Calculated properties

crystal; space group; theory; result
CdCl6RbRh; P312; r2SCAN+SOC; "spin splitting ΔEVB 0.00 meV; spin splitting of the conduction band 2 meV"
CuLa5O7S5Ti2; Pnma; r2SCAN+SOC; "spin splitting ΔEVB 0.00 meV; valence-band spin-splitting strength αv 0.00 eV Å; spin splitting of the conduction band 0.00 meV; CB spin-splitting coefficient α 0.00 eV Å"
C21H18Si; P-1; r2SCAN+SOC; "spin splitting ΔEVB 0.00 meV; valence-band spin-splitting strength αv 0.00 eV Å; spin splitting of the conduction band 0.00 meV; CB spin-splitting coefficient α 0.00 eV Å"
LiS2Sb; C2/c; r2SCAN+SOC; "spin splitting ΔEVB 0.00 meV; valence-band spin-splitting strength αv 0.00 eV Å; spin splitting of the conduction band 0.00 meV; CB spin-splitting coefficient α 0.00 eV Å"
CaZnOS; Pnma; r2SCAN+SOC; "spin splitting ΔEVB 0.00 meV; valence-band spin-splitting strength αv 0.00 eV Å; spin splitting of the conduction band 0.00 meV; CB spin-splitting coefficient α 0.00 eV Å"
K3NbO(AsO4)2; Pnma; r2SCAN+SOC; "spin splitting ΔEVB 0.00 meV; valence-band spin-splitting strength αv 0.00 eV Å; spin splitting of the conduction band 0.00 meV; CB spin-splitting coefficient α 0.00 eV Å"
F13Rb5Zr2; C2/m; r2SCAN+SOC; "spin splitting ΔEVB 0.00 meV; valence-band spin-splitting strength αv 0.00 eV Å; spin splitting of the conduction band 0.00 meV; CB spin-splitting coefficient α 0.00 eV Å"
AlBiO3; C2/c; r2SCAN+SOC; "spin splitting ΔEVB 0.00 meV; valence-band spin-splitting strength αv 0.00 eV Å; spin splitting of the conduction band 0.00 meV; CB spin-splitting coefficient α 0.00 eV Å"
Cs(HF)(H2PO4); Pbca; r2SCAN+SOC; "spin splitting ΔEVB 0.00 meV; valence-band spin-splitting strength αv 0.00 eV Å; spin splitting of the conduction band 0.00 meV; CB spin-splitting coefficient α 0.00 eV Å"
Cu10Hg3S20Sn5Zn2; C2; r2SCAN+SOC; "spin splitting ΔEVB 0.00 meV; valence-band spin-splitting strength αv 0.18 eV Å; spin splitting of the conduction band 0.00 meV; CB spin-splitting coefficient α 0.45 eV Å"
K4MgSn2Zn; C2/m; r2SCAN+SOC; "spin splitting ΔEVB 0.00 meV; valence-band spin-splitting strength αv 0.00 eV Å; spin splitting of the conduction band 0.00 meV; CB spin-splitting coefficient α 0.00 eV Å"
InSI (indium sulfoiodide); Pmmn; r2SCAN+SOC; "spin splitting ΔEVB 0.00 meV; valence-band spin-splitting strength αv 0.00 eV Å; spin splitting of the conduction band 0.00 meV; CB spin-splitting coefficient α 0.00 eV Å"